Calculated properties

With r2SCAN shifted to the HSE06 gap, we obtain for BaCaSc$_{2}$F$_{10}$ (I4/mmm, tetragonal) a refractive index at long wavelengths of 1.56, an electronic permittivity of 2.45, a refractive index at 589 nm of 1.57, a birefringence at long wavelengths of 0.025, a birefringence at 589 nm of 0.026 and a Abbe number of 87.

Calculations on NaLi2Bi (Fm-3m) with r2SCAN shifted to the HSE06 gap+SOC yield a refractive index at long wavelengths of 3.30, an electronic permittivity of 10.9, a refractive index at 589 nm of 3.86, an onset of direct absorption at 1 per μm of 0.69 eV, a computed onset above band gap of 0.42 eV and an onset of direct absorption at 10 per μm of 2.01 eV.

Calculations on NaMgScCl6 (P-31c) with r2SCAN+rVV10 shifted to the HSE06 gap yield a refractive index at long wavelengths of 1.73, an electronic permittivity of 3.01, a refractive index at 589 nm of 1.76, a birefringence at long wavelengths of 0.019, a birefringence at 589 nm of 0.021 and a Abbe number of 37.

Calculations on C$_{16}$H$_{10}$ClN$_{3}$O$_{2}$Zn (P2$_{1}$/m, monoclinic) with r2SCAN+rVV10 shifted to the HSE06 gap yield a refractive index at long wavelengths of 1.91, an electronic permittivity of 3.65, a refractive index at 589 nm of 1.99, a birefringence at long wavelengths of 0.526, a birefringence at 589 nm of 0.628 and a Abbe number of 14.

With r2SCAN shifted to the HSE06 gap, we obtain for Cs$_{2}$TlF$_{5}$ (C2/m, monoclinic) a refractive index at long wavelengths of 1.57, an electronic permittivity of 2.45, a refractive index at 589 nm of 1.58, a birefringence at long wavelengths of 0.019, a birefringence at 589 nm of 0.021 and a Abbe number of 50.

Calculations on NbOI2 (C2) with r2SCAN+rVV10 shifted to the HSE06 gap yield a refractive index at long wavelengths of 2.62, an electronic permittivity of 6.86, a refractive index at 589 nm of 3.00, a birefringence at long wavelengths of 0.387, a birefringence at 589 nm of 0.560 and an onset of direct absorption at 1 per μm of 1.94 eV.

With r2SCAN+rVV10 shifted to the HSE06 gap, we obtain for Tl$_{2}$ZrCl$_{5}$F (I4mm, tetragonal) a refractive index at long wavelengths of 1.96, an electronic permittivity of 3.86, a refractive index at 589 nm of 2.02, a birefringence at long wavelengths of 0.013, a birefringence at 589 nm of 0.016 and a Abbe number of 25.

With r2SCAN shifted to the HSE06 gap+SOC, we obtain for Tl2PbHgCl4 (C2/m) a refractive index at long wavelengths of 2.34, an electronic permittivity of 5.46, a refractive index at 589 nm of 2.53, a birefringence at long wavelengths of 0.182, a birefringence at 589 nm of 0.259 and an onset of direct absorption at 1 per μm of 2.78 eV.

With r2SCAN+rVV10 shifted to the HSE06 gap, we obtain for YAgCdCl$_{6}$ (P-31c, trigonal) a refractive index at long wavelengths of 1.85, an electronic permittivity of 3.42, a refractive index at 589 nm of 1.89, a birefringence at long wavelengths of 0.019, a birefringence at 589 nm of 0.019 and a Abbe number of 33.

With r2SCAN+rVV10 shifted to the HSE06 gap, we obtain for C$_{19}$H$_{18}$O$_{3}$ (P-1, triclinic) a refractive index at long wavelengths of 1.77, an electronic permittivity of 3.15, a refractive index at 589 nm of 1.83, a birefringence at long wavelengths of 0.280, a birefringence at 589 nm of 0.339 and a Abbe number of 18.

Calculations on TiFeIrGa (F-43m, cubic) with r2SCAN shifted to the HSE06 gap yield a refractive index at long wavelengths of 5.21, an electronic permittivity of 27.2, a refractive index at 589 nm of 5.69, an onset of direct absorption at 1 per μm of 0.93 eV, a computed onset above band gap of 0.05 eV and an onset of direct absorption at 10 per μm of 1.22 eV.

Calculations on Na$_{3}$BN$_{2}$ (P2$_{1}$/c, monoclinic) with r2SCAN shifted to the HSE06 gap yield a refractive index at long wavelengths of 1.77, an electronic permittivity of 3.12, a refractive index at 589 nm of 1.81, a birefringence at long wavelengths of 0.157, a birefringence at 589 nm of 0.169 and a Abbe number of 24.

With r2SCAN shifted to the HSE06 gap+SOC, we obtain for Bi$_{2}$SnS$_{4}$ (C2/m, monoclinic) a refractive index at long wavelengths of 4.41, an electronic permittivity of 19.5, a refractive index at 589 nm of 3.88, a birefringence at long wavelengths of 0.797, a birefringence at 589 nm of 0.134 and an onset of direct absorption at 1 per μm of 0.73 eV.

With r2SCAN+rVV10 shifted to the HSE06 gap, we obtain for alfredopetrovite (Al$_{2}$(SeO$_{3}$)$_{3}$·6H$_{2}$O) a refractive index at long wavelengths of 1.60, an electronic permittivity of 2.56, a refractive index at 589 nm of 1.62, a birefringence at long wavelengths of 0.024, a birefringence at 589 nm of 0.026 and a Abbe number of 51.

Calculations on Li$_{2}$Ta$_{2}$O$_{3}$F$_{6}$ (P3$_{1}$21, trigonal) with r2SCAN shifted to the HSE06 gap yield a refractive index at long wavelengths of 1.62, an electronic permittivity of 2.64, a refractive index at 589 nm of 1.65, a birefringence at long wavelengths of 0.064, a birefringence at 589 nm of 0.076 and a Abbe number of 33.

Calculations on C$_{11}$H$_{11}$Cl$_{2}$N$_{3}$O$_{3}$ (P-1, triclinic) with r2SCAN+rVV10 shifted to the HSE06 gap yield a refractive index at long wavelengths of 1.81, an electronic permittivity of 3.27, a refractive index at 589 nm of 1.88, a birefringence at long wavelengths of 0.524, a birefringence at 589 nm of 0.633 and a Abbe number of 14.

Calculations on Ba$_{3}$Ca$_{2}$Ge$_{2}$N$_{6}$ (C2/c, monoclinic) with r2SCAN shifted to the HSE06 gap yield a refractive index at long wavelengths of 2.30, an electronic permittivity of 5.28, a refractive index at 589 nm of 2.42, a birefringence at long wavelengths of 0.031, a birefringence at 589 nm of 0.037 and a Abbe number of 13.

Calculations on Rb$_{2}$Ce$_{2}$MgSe$_{6}$ (C2/m, monoclinic) with r2SCAN+rVV10 shifted to the HSE06 gap yield a refractive index at long wavelengths of 2.39, an electronic permittivity of 5.72, a refractive index at 589 nm of 2.92, a birefringence at long wavelengths of 0.298, a birefringence at 589 nm of 0.729 and an onset of direct absorption at 1 per μm of 2.18 eV.

With r2SCAN+rVV10 shifted to the HSE06 gap, we obtain for Bi(N$_{3}$)$_{3}$ (P-1, triclinic) a refractive index at long wavelengths of 2.29, an electronic permittivity of 5.24, a refractive index at 589 nm of 2.43, a birefringence at long wavelengths of 0.393, a birefringence at 589 nm of 0.450 and a Abbe number of 12.

With r2SCAN+rVV10 shifted to the HSE06 gap, we obtain for CaGeBr (R-3m, rhombohedral) a refractive index at long wavelengths of 2.85, an electronic permittivity of 8.12, a refractive index at 589 nm of 3.42, a birefringence at long wavelengths of 0.489, a birefringence at 589 nm of 0.960 and an onset of direct absorption at 1 per μm of 1.62 eV.

With r2SCAN shifted to the HSE06 gap, we obtain for TlAgSnF6 (P312) a refractive index at long wavelengths of 1.54, an electronic permittivity of 2.37, a refractive index at 589 nm of 1.56, a birefringence at long wavelengths of 0.008, a birefringence at 589 nm of 0.008 and a Abbe number of 45.

With r2SCAN shifted to the HSE06 gap, we obtain for TmK₃Si₂O₇ (P6₃/mcm) a refractive index at long wavelengths of 1.61, an electronic permittivity of 2.59, a refractive index at 589 nm of 1.62, a birefringence at long wavelengths of 0.000, a birefringence at 589 nm of 0.000 and a Abbe number of 64.

With r2SCAN+U shifted to the HSE06 gap, we obtain for NbVO4 (C2/c) a refractive index at long wavelengths of 2.47, an electronic permittivity of 6.11, a refractive index at 589 nm of 2.68, a birefringence at long wavelengths of 0.240, a birefringence at 589 nm of 0.312 and an onset of direct absorption at 1 per μm of 2.33 eV.

Calculations on alpha-Zr$_{2}$N$_{2}$S with r2SCAN shifted to the HSE06 gap yield a refractive index at long wavelengths of 2.82, an electronic permittivity of 7.94, a refractive index at 589 nm of 2.99, a birefringence at long wavelengths of 0.026, a birefringence at 589 nm of 0.045 and an onset of direct absorption at 1 per μm of 2.88 eV.